NaAmBO3 (C2/m, no. 12)
functional: r²SCAN
electronic density of states N(EF) with SO coupling: 0.23 per eV per atom

Cs2KSc3F12 (R-3m)
functional: r²SCAN
Cs-site Vzz: -2.36 ×10²¹ V/m²
EFG asymmetry (Cs): 0.00
Cs quadrupolar coupling magnitude: 0.196 MHz
highest NQR transition frequency for Cs: 0.042 MHz
K-site Vzz: 2.80 ×10²¹ V/m²
EFG asymmetry (K): 0.00

RaAl2As2O7 (R32)
functional: r²SCAN
energy above the convex hull: 0.0 meV atom⁻¹
atomisation energy per atom: 5.39 eV per atom
density ρ: 4.44 g/cm³
DFT+SOC formation energy: -2.529 eV per atom

GdPd2Cd (P6_3/mmc, no. 194)
functional: r²SCAN
density of states at the Fermi level: 0.43 per eV per atom